DFT results

LaPdCu2 in R3m, No. 160 | HSE06 hybrid DFT | lowest zone-center optical phonon frequency (negative if imaginary): 69.58 cm-1
Sr2BaAl in P4mm, No. 99 | r2SCAN meta-GGA | lowest zone-center optical phonon frequency (negative if imaginary): 49.65 cm-1
PdAg3N in Pm-3m, No. 221 | HSE06 hybrid DFT | lowest zone-center optical phonon frequency (negative if imaginary): 92.07 cm-1
WPd3 in I4/mmm, No. 139, -1% uniaxial strain along [110] | GGA-PBEsol | lowest zone-center optical phonon frequency (negative if imaginary): 122.8 cm-1
YCuZn in Cmcm, No. 63 | PET-OMAD-S (machine-learned potential) | lowest zone-center optical phonon frequency (negative if imaginary): 90.83 cm-1
TaFeIrAl in F-43m, No. 216 | GGA-PBEsol | lowest zone-center optical phonon frequency (negative if imaginary): 165.4 cm-1
Sr2Ag in Pnnm, No. 58 | HSE06 hybrid DFT | lowest zone-center optical phonon frequency (negative if imaginary): 40.06 cm-1
CsYHgBr6 in P312, at 3 GPa | GGA-PBEsol | lowest zone-center optical phonon frequency (negative if imaginary): -30.85 cm-1 | ⟨ε∞⟩: 3.974 | orientationally averaged refractive index in the long-wavelength limit: 1.993 | signed birefringence (nε − nω): -0.089
FeCo2NiN in P4/mmm, No. 123 | SevenNet-0 (machine-learned potential) | lowest zone-center optical phonon frequency (negative if imaginary): 87.44 cm-1
ZrTi2Ru3 in P4/mmm, No. 123 | HSE06 hybrid DFT | lowest zone-center optical phonon frequency (negative if imaginary): 109.2 cm-1
Sn5GeSe6 in C2/m, No. 12 | GGA-PBEsol | lowest zone-center optical phonon frequency (negative if imaginary): -38.37 cm-1
Ca2N2S in C2/c, No. 15 | DFT-LDA | lowest zone-center optical phonon frequency (negative if imaginary): 102.0 cm-1
LiAuP2 in C2/m, No. 12 | GGA-PBEsol | lowest zone-center optical phonon frequency (negative if imaginary): 97.34 cm-1
ZnIr2S4 in Fd-3m, No. 227 | PET-OMAD-S (machine-learned potential) | lowest zone-center optical phonon frequency (negative if imaginary): 102.2 cm-1 | average κL at room temperature: 29.85 W/m·K | average κL at room temperature (isotopically pure): 30.92 W/m·K
V3Zn in P4/mmm, No. 123 | DFT-LDA | lowest zone-center optical phonon frequency (negative if imaginary): 175.1 cm-1
NS2O in P-1, No. 2, at 6 GPa | r2SCAN+D3(BJ) | lowest zone-center optical phonon frequency (negative if imaginary): 41.34 cm-1
HfNbW2C4 in Pmm2, No. 25 | GGA-PBEsol | lowest zone-center optical phonon frequency (negative if imaginary): 58.56 cm-1
LuRh3B2 in P6/mmm, No. 191 | r2SCAN meta-GGA | lowest zone-center optical phonon frequency (negative if imaginary): 71.40 cm-1 | ρph(300 K) in the ab plane: 92.74 μΩ-cm | ρc (phonon-limited, 300 K): 16.39 μΩ-cm | dimensionless electron–phonon coupling λel-ph: 0.908 | electron mean free path (EMFP) at room temperature: 4.435 nm
Li2GeMoN4 in I-4, No. 82, +1% biaxial strain in the (001) plane | GGA-PBEsol | lowest zone-center optical phonon frequency (negative if imaginary): 234.5 cm-1
AlAsSiSe in P3m1, No. 156, +2% uniaxial strain along [11-20], other dimensions held | PET-MAD-S 1.6+D3(BJ) (machine-learned potential) | lowest zone-center optical phonon frequency (negative if imaginary): 73.06 cm-1
TiTe2 in R-3m | rVV10 | lowest zone-center optical phonon frequency (negative if imaginary): 91.28 cm-1
HfNH in F-43m, No. 216 | B1WC | lowest zone-center optical phonon frequency (negative if imaginary): 401.8 cm-1
Mg3MoAs4 in Pmn21, No. 31 | HSE06 hybrid DFT | lowest zone-center optical phonon frequency (negative if imaginary): 37.14 cm-1
BaMgAl in I4/mmm, No. 139, +2% uniaxial strain along [110] | PET-OMAD-S (machine-learned potential) | lowest zone-center optical phonon frequency (negative if imaginary): 63.44 cm-1